ordered Sr0.5Ca0.5F2 (space group R-3m) was studied in LDA (remark: doubtful: it includes the strain energy of another functional's geometry), where its heat of formation equals -4.15 eV atom⁻¹.